Computed values

| Crystal | Space group | Case | Functional | Remark | Result |
|---|---|---|---|---|---|
| monoclinic ZrS₂ (zirconium disulfide) | C2/m | neutral S_Zr (site 2 of 2), 36-atom cell, S-rich | PBEsol | doubtful: it relaxed to a cell whose proportions differ from the given one's by over 8% | E_f 1.67 eV |
| monoclinic Co₈Ni₂Pt | C2/m | - | PBEsol+DMFT | - | maximum long-time d-shell magnetic moment in the paramagnetic phase 1.042 Bohr magnetons; largest instantaneous d-shell moment m_inst 1.696 Bohr magnetons; mass enhancement m*/m 2.614 |
| Zr2RhNi6 | C2/m | - | BEEF-vdW | - | computed band gap E_g 0.00 eV |
| trigonal BiCdSb(112̄0) surface | P3m1 | 6.4 Å film | LDA | - | density of states within about 0.2 eV of the Fermi energy 0.231 states/eV per atom |
| rhombohedral BiSbSeTe₂ | R3̄m | free-standing 2D crystal, 1 layer | PBEsol+D3 | - | electron effective mass m* 0.09 m_e |
| Ba7SrPb2Te10 | Amm2 | - | HSE06 | - | computed band gap E_g 1.96 eV |
| orthorhombic CdPbSSe₃Zn₂ | Pmm2 | - | HSE06 | - | average bond length from Zn to its 4 closest atoms 2.480 Å |
| trigonal Ga₂In₃N₆Sc | P3m1 | neutral V_N (site 3 of 6), 36-atom cell | PBEsol | doubtful: the moment doesn't fit the electron count, so bands are partly filled on this k-mesh | M_tot per cell 0.875 Bohr magnetons; largest on-site spin moment 0.072 Bohr magnetons |